DFT results

| Compound | Symmetry | Functional | Shear modulus of elasticity [GPa] | Modulus of elasticity in tension [GPa] |
|---|---|---|---|---|
| Ta5Ga2Ge | I4/mcm, No. 140 | r2SCAN | 88 | 231 |